Computed values

We ran DFT-LDA on tetragonal (P42/nmc) HfO2 with Ba on 6.25% of the cation sites and Ta on 12.5% of the cation sites (stress-free, one quasi-random Hf26Ta4Ba2O64 cell) (remark: the same calculation in r2SCAN+rVV10 missed its lab check; the tetragonal cell is distorted, and is tetragonal only on average; the atoms moved further after the cell was relaxed, which leaves some stress) and found that its mean static k value at fixed strain is 35.9, its lowest eigenvalue of the clamped static dielectric tensor is 23.6, its middle eigenvalue of the static dielectric tensor at fixed strain is 34.0 and its maximum principal value of the clamped static dielectric tensor (constant strain) is 50.2.